## Hf₀.₅Zr₀.₅O₂ (Pca2₁) doped with Sn at 6.25% of the cation sublattice, Hf₁₅Zr₁₅Sn₂O₆₄ SQS (one configuration), (111) film strained biaxially by +2%, collective polarization reversal, o-t-o path
HSE06 on r2SCAN+rVV10 geometries results
computed energy band gap (at the transition state): 5.55 eV

## gaseous NiCl2(SMe2), name: dichloro(dimethyl sulfide)nickel
CCSD(T)//ωB97X-D3(BJ) results
remark: not checked against measurements
IP_vert: 9.55 eV
electron affinity (vertical): 2.25 eV
EA_adiab: 2.33 eV
negative-ion vertical detachment energy: 2.51 eV

## Ge–S oxidation by H₂O₂(aq) in GeS₂ modeled as the GeH₂(OH)-SGeH₃ cluster, extra explicit H2O: 3, etchant: 1 mol/L, reaction type: multistep oxidation
LC-ωPBE-D3(BJ)/SMD//B3LYP-D4 results
remark: this method missed its lab check; the change with temperature is unreliable; B3LYP-D4 and ωB97M-V disagree, so the saddle may be misplaced
decadic logarithm of the Eyring–Polanyi rate per bond in s⁻¹ at 80 °C with etchant at 1 mol dm⁻³: -15.8

## cation–anion codoped Pca2₁ Hf₀.₅Zr₀.₅O₂ (La on 12.5% of cation sites, F on 6.25% of anion sites), fully relaxed (zero stress), one Hf₁₄Zr₁₄La₄O₆₀F₄ SQS realization, single ferroelectric domain, Voigt axes 1 ∥ long lattice vector and 3 ∥ P counted from fluorite
PBEsol results
remark: not checked against measurements
piezoelectric tensor component e33: -1.28 C/m2
piezoelectric tensor component e31: -1.52 C/m2
piezoelectric tensor component e32: -1.13 C/m2
piezoelectric tensor component e15: -0.18 C/m2
piezoelectric tensor component e24: 0.65 C/m2

## breakdown of Ru(CH₂CHCHCH₂)(CO)₃* into Ru(CH₂CHCHCH₂)(CO)₂* and CO* on an Ru(0001) surface carrying a preadsorbed O layer of 10.1 atoms per nm², surface cell area 1.59 nm²
RPBE//rev-vdW-DF2 results
remark: the barrier may be too high, as the path starts above the reactants' lowest state; the saddle has no imaginary mode on a rigid slab; it binds differently on the clean surface
ΔETS relative to the clean surface (gas-phase reference for both): 2.50 eV

## amorphous In-Zn oxide (In:Zn = 1:5), O atom (bonded to 4 Zn; 3.47 Å from the defect) at an O vacancy (charge +2; the missing O was bonded to 1 In and 3 Zn; nearest metals Zn at 1.7 Å, Zn at 1.9 Å, Zn at 2.5 Å, In at 2.7 Å and Zn at 3.3 Å)
HSE06 on r2SCAN geometries results
remark: such values missed their lab check; a learned potential made the glass; includes a lasting rearrangement of the glass
¹⁷O quadrupole coupling constant (C_Q): 2.89 MHz

## reaction Ni(dmap)2* → Ni(dmap)* + dmap* on Al/Ni-terminated NiAl(110) precovered with 4.9 C2H5 per nm², 1.64 nm² cell, dmap: 1-dimethylamino-2-propoxide
rev-vdW-DF2 results
remark: this method missed its lab check on clean surfaces' barriers; the layer rearranges into a higher form than its reference, and a lower one may exist; the clean surface was searched harder than the layer; the saddle is mainly another motion than the bond's breaking; it binds differently on the clean surface; DFT didn't follow the whole path; the clean surface's value is doubtful
ΔETS relative to the clean surface (gas-phase reference for both): 1.58 eV

## Bi-doped GaN (P63mc, 1.39% of N sites substituted, 6.1×10²⁰ cm⁻³), neutral dopants arranged periodically, fixed undoped r2SCAN cell, without spin-orbit interaction
LAK on r2SCAN geometries results
remark: not checked against measurements
computed mean position of the Bi p gap level above E_VBM: 1.02 eV
computed Bi p in-gap band minimum above the valence-band edge: 0.92 eV
computed upper bound of the Bi p-derived gap state, referenced to the valence band edge: 1.12 eV
occupation of the in-gap Bi p state: 100 %
Bi localization of the in-gap Bi-p level: 34 %

## rutile SnO₂ (space group P4₂/mnm, tetragonal), palladium-on-tin substitution (Pd_{Sn}), charge +1, spin 1/2, about C2v symmetry, nucleus: Sn with 6 O at 2.06 to 2.09 Å, 4.87 Å from the atom with the most spin, mean of 4 alike
PBEsol on HSE06 geometries results
remark: the isotropic part lacks core polarization
isotropic component of the tin-119 hyperfine tensor: 11.0 MHz
¹¹⁹Sn dipolar hyperfine coupling T (A∥ = a_iso + 2T): -0.11 MHz

## Si₂H₆ on C₆H₆-covered C54 TiSi₂(111) (Si-terminated, initially 1.7 C₆H₆/nm²), surface cell area 1.82 nm²
rev-vdW-DF2 results
remark: an adsorbed state may be short-lived; it may split as it lands
minimum adsorbate–surface Si–Ti distance: 2.74 angstrom
shortest bond from adsorbate Si to surface Si: 2.86 angstrom
minimum adsorbate–surface H–Si distance: 1.76 angstrom
minimum adsorbate–surface H–Ti distance: 1.86 angstrom
longest intra-adsorbate Si-H bond length: 1.90 angstrom
internal Si-Si bond length of the adsorbate: 2.36 angstrom

## amorphous indium zinc oxide with an atomic In:Zn ratio of 1:3, O atom (bonded to 1 In and 3 Zn; 2.61 Å from the defect) at interstitial H (charge -1; as H on metal; nearest metals Zn at 1.6 Å, Zn at 2.4 Å, Zn at 2.4 Å, Zn at 2.7 Å and Zn at 3.2 Å)
HSE06 on r2SCAN geometries results
remark: such values missed their lab check; a learned potential made the glass; usually not the lowest form at this charge; includes a lasting rearrangement of the glass; the sign means little, as η is near 1
¹⁷O quadrupole coupling constant (C_Q): -1.96 MHz

## amorphous In-Ga-Zn-O (In:Ga:Zn = 2:3:1), O atom (bonded to 1 In and 2 Ga; 3.29 Å from the defect) at an O vacancy (charge +2; the missing O was bonded to 2 In and 2 Ga; nearest metals Ga at 2.4 Å, In at 2.5 Å, Ga at 2.6 Å, In at 2.9 Å and In at 3.6 Å)
r2SCAN results
remark: not checked against measurements; a learned potential made the glass; without the cell's charged background, about 0.2 eV higher per unit of positive charge; with the core hole its sign may differ
O 1s binding energy shift in the initial-state approximation, relative to the O mean in the pristine film: 0.52 eV
initial-state O 1s core-level binding energy shift relative to the same atom in the defect-free structure: 0.63 eV

## the aqueous equilibrium [Fe(H2O)6]³⁺ + C6H15NO3 ⇌ [Fe(C6H15NO3)(H2O)5]³⁺ + H2O, ligand, in any protonation state: triethanolamine
ωB97M-V/SMD//B3LYP-D4 with 12 explicit outer waters results
remark: this method missed its lab check; the method's mean absolute error on like measurements is 2.5 log units
log stability constant (log₁₀ K) at 25 °C: 8.2
standard Gibbs energy of reaction (ΔrG°) at 25 °C: -46.7 kJ mol⁻¹

## C on O's site with added H near the interface of amorphous HfO2 on amorphous InGaZnO4, 6.7 Å into the amorphous InGaZnO4 from interface 1
HSE06 results
remark: one site in one model; one charge is only metastable; the glass itself may hold the carrier; the passivant doesn't stay bonded at the defect; includes a wider rearrangement of the stack; an unsure charge correction; its depth differs with its charge; this method missed its lab check
thermodynamic transition level ε(+3/+2) relative to the valence band maximum of amorphous InGaZnO₄: 3.14 eV

## SiH4 adsorbed on Mo(321) precovered with 7.2 Cl per nm², 1.11 nm² cell
RPBE//rev-vdW-DF2 results
remark: the same calculation in rev-vdW-DF2 missed its lab check on clean surfaces; an adsorbed state may be short-lived; it may split as it lands
E_ads (negative if bound): 0.21 eV

## GeSe₂ (amorphous), reaction Se-Se + H2 → Se-H + H-Se of one molecule with one Se-Se bond, chosen typical bond 2.35 Å, attacked Se 1×Se + 1×Ge, leaving Se 1×Se + 1×Ge at 94° to the bond
r2SCAN+rVV10 results
remark: this method missed its lab check on reaction energies; a learned potential made the glass
reaction Gibbs energy at 25 °C and 1 bar partial pressure of each gas: 0.27 eV
reaction Gibbs energy at 400 °C and 1 bar partial pressure of each gas: 0.67 eV
reaction Gibbs energy at 900 °C and 1 bar partial pressure of each gas: 1.20 eV

## amorphous In-Zn oxide (In:Zn = 2:1), In atom (bonded to 5 O; 3.50 Å from the defect) at an O vacancy holding two H (charge 0; as two H on metals; the missing O was bonded to 4 In; nearest metals In at 2.1 Å, In at 2.3 Å, In at 2.4 Å, In at 2.8 Å and Zn at 3.7 Å)
LAK on r2SCAN geometries results
remark: such values missed their lab check, which had only other elements; a learned potential made the glass
C_Q(¹¹⁵In): 141 MHz

## free-standing (010) slab of monoclinic (P21/c) ZrO₂ with 6 cation layers, 2 H₂O adsorbed on each surface per 27 Å² cell
HSE06 on r2SCAN+rVV10 geometries results
remark: not checked against measurements; sensitive to the arrangement of H; the k-mesh can miss a band edge
EA (bulk band edge, mean of both faces): 1.58 eV

## wurtzite ZnO with 8.33% Cd on the cation sublattice, (0001) film, in-plane biaxial strain -3%, a single quasi-random Zn₄₄Cd₄O₄₈ configuration
PBEsol results
remark: not checked against measurements; the gap is narrow, which makes responses unsure
kt2 (electromechanical coupling): 3.5 %

## amorphous In-Ga-Zn-O (In:Ga:Zn = 4:1:1), O atom (of a hydroxyl; neighbours In at 2.15 Å (which has 6 O), In at 2.16 Å (5 O); H at 0.978 Å; 0.98 Å from the defect) at interstitial H (charge -1; as a hydroxyl; nearest metals In at 2.6 Å, In at 2.7 Å, In at 2.8 Å, Zn at 3.2 Å and In at 3.2 Å)
HSE06 ΔSCF on r2SCAN geometries results
remark: a learned potential made the glass; it may ionize in a larger cell; metals trap two of the electrons, and in HSE06 such forms are almost never as stable as charge +1; without the cell's charged background, about 0.2 eV higher per unit of positive charge
core-electron binding energy shift ΔCEBE of O 1s from the O mean in the defect-free film: 1.30 eV

## wurtzite ZnO (space group P6₃mc, hexagonal), silver–aluminum complex (Ag_{Zn}–Al_{Zn}), charge 0, C1 symmetry, local vibrational mode: the highest of 8, mainly a stretch of O-Al
r2SCAN results
remark: its lab check passed, but had no case like this
harmonic vibrational frequency: 771 cm^-1
harmonic frequency ω with an O atom 1.75 Å away from the defect's Al labeled as ¹⁸O instead of ¹⁶O: 746 cm^-1

## amorphous In-Ga-Zn-O (In:Ga:Zn = 2:1:2), O atom (bonded to 3 In and 1 Zn at 2.06 to 2.23 Å), pristine, quenched model 6
r2SCAN with semicore states results
remark: such values missed their lab check; a learned potential made the glass
¹⁷O quadrupole coupling constant (C_Q): -3.44 MHz

## a free-standing (001) film of 6 cation layers cut from antipolar orthorhombic (Pbca) Hf0.5Zr0.5O2, indexed on a 10.0 × 5.2 × 5.1 Å cell, Hf and Zr in alternate planes, bare, doped with 1 Sr for Hf and 1 O vacancy per 53 Å² cell, dopants in the outermost cation layer
LDA on r2SCAN+rVV10 geometries results
remark: not checked against measurements
dopant formation energy with rock-salt SrO as source and monoclinic HfO₂ as sink: -1.196 eV per Sr
change in vacuum-level offset upon doping (face nearer the dopants minus far face): -0.68 eV

## Sc(Me-amd)3 adsorbed on Sc/Si-terminated ScSi(010) (axes c < a < b), Me-amd: N,N'-dimethylacetamidinate
detailed balance with unit sticking on optB88-vdW//rev-vdW-DF2 results
remark: the same calculation in rev-vdW-DF2 missed its lab check on binding energies
base-10 logarithm of the desorption rate constant in s⁻¹ at 200 °C: -21.9
base-10 logarithm of the desorption rate constant in s⁻¹ at 300 °C: -14.1
base-10 logarithm of the desorption rate constant in s⁻¹ at 400 °C: -8.6

## bare GaN(10-10), reaction ZnEt2 → ZnEt* + Et* (dissociative adsorption), 0.99 nm² supercell
r2SCAN+rVV10 results
remark: not checked against measurements; crowded by its periodic images
binding energy of the reactant to the surface (negative if bound): -1.66 eV

## Q³ α-cristobalite SiO₂(101) surface (4.9 SiOH nm⁻²), band of the O-H stretch of OH bonded to Mg and Si (one mode per cell) at the reacting site after the step Mg-O-H* + HfCl4 → Mg-O-HfCl3* + HCl (earlier: MgCp2 binds at O-H and loses Cp as CpH, then H2O replaces the grafted group's Cp with OH, releasing CpH), cell area 1.6 nm²
rev-vdW-DF2 results
remark: such values missed their lab check in r2SCAN+rVV10; the product may have lower forms
harmonic frequency: 3598 cm^-1

## amorphous In-Ga-Zn-O (In:Ga:Zn = 3:1:2), In atom (bonded to 5 O; 3.19 Å from the defect) at interstitial H (charge -1; as H on metal; nearest metals In at 1.9 Å, In at 2.0 Å, Zn at 2.3 Å, Zn at 2.8 Å and In at 3.2 Å)
r2SCAN results
remark: such values missed their lab check, which had only other elements; a learned potential made the glass; usually not the lowest form at this charge
C_Q(¹¹⁵In): -140 MHz
quadrupolar asymmetry: 0.54

## amorphous indium gallium oxide with an atomic In:Ga ratio of 1:2, O atom (neighbours Ga at 1.85 Å (which has 5 O), Ga at 1.89 Å (5 O), In at 2.28 Å (5 O)), quenched structure 3, no defects, broadening of 1 eV, energy axis shifted so the ZnO peak matches experiment
r2SCAN with a full core hole results
remark: not checked against measurements; a learned potential made the glass
O K-edge XAS peak cross-section (1st of 4 peaks): 1.03 Mb
O K-edge XAS peak cross-section (peak 2 of 4): 1.41 Mb
maximum cross-section of the 3rd of 4 peaks in the O K-edge absorption spectrum: 0.74 Mb
maximum cross-section of the 4th of 4 peaks in the O K-edge absorption spectrum: 0.47 Mb

## Ca and Zr co-doped wurtzite AlN (16.7% and 16.7% of cation sites, respectively), (0001)-oriented film at +1% epitaxial strain, biaxial, one Al₃₂Ca₈Zr₈N₄₈ special quasirandom structure, uniform switching through the hexagonal layered (h-BN-type) phase
r2SCAN results
remark: the same calculation in r2SCAN+rVV10 missed its lab check; real films switch at far lower fields
forward intrinsic coercive field (maximum-slope estimate from the switching path): 24.2 MV/cm
backward intrinsic coercive field (maximum-slope estimate from the switching path): 24.3 MV/cm

## amorphous indium gallium oxide with an atomic In:Ga ratio of 1:5, Ga atom (bonded to 5 O; to 4 O without the defect; 3.03 Å from the defect) at an O vacancy holding one H (charge +1; as H on metal; the missing O was bonded to 1 In and 2 Ga; nearest metals Ga at 1.8 Å, In at 2.3 Å, Ga at 3.0 Å, Ga at 3.6 Å and Ga at 3.7 Å)
LAK on r2SCAN geometries results
remark: such values missed their lab check; a learned potential made the glass; includes a lasting rearrangement of the glass
⁷¹Ga quadrupole coupling constant (C_Q): -26.1 MHz

## the reaction SiH2Cl2* → SiHCl2* + H* on Ni/Si-terminated NiSi(111) precovered with 8.6 CO per nm², 1.16 nm² cell
harmonic transition-state theory on rev-vdW-DF2 results
remark: this method missed its lab check on clean surfaces' barriers; the layer rearranges into a higher form than its reference, and a lower one may exist; the surface itself rearranges; the barrier may be too high, as the path starts above the reactants' lowest state
log10(k_rev/s⁻¹) at 300 °C, per site at unit coverages: 0.0

## initially bare TiN(100), with N replaced by 3 F at 1.4 per nm², recoil ejection of TiF from the surface, kick away from the surface along its normal, on TiF as a whole, 4 Ti-N and 1 Ti-F anchoring bonds, Ti 1.79 Å below the topmost atom, 0.71 nm² cell, 0 K
r2SCAN results
⟨d(Ti-N)⟩ to the surface before the kick: 2.11 angstrom
r(Ti–F) of the bond to the substrate prior to the kick: 2.30 angstrom
d(Ti-F) within the group, prior to the kick: 1.83 angstrom
total Bader charge of the group before recoil: 1.27 e
net Bader charge of the kicked titanium atom prior to recoil: 1.96 e
average Bader charge on the bonded F neighbours prior to recoil: -0.86 e